Computed values

DFT-r2SCAN run on Hf at the Σ3 symmetric tilt boundary with (112) boundary plane and [1-10] tilt axis in fcc Cu, solute at the most compressed Cu site of the GB, 1 atom per 0.63 nm² (remark: this method missed its lab check) finished: segregation energy from a substitutional site in bulk Cu (negative if bound) = 0.45 eV
RPBE run on Rh at the Cu/TiN coincidence phase boundary with (111) planes facing each other and N-terminated TiN, A = 0.66 nm² per solute, coincidence lattice of 4:3 surface meshes, azimuthal rotation 30°, TiN strained by -2.4% and -2.4% (remark: not checked against measurements; an idealized interface, with no sites tried inside the TiN) finished: segregation energy from a substitutional site in bulk Cu (negative if bound) (most stable site) = 0.00 eV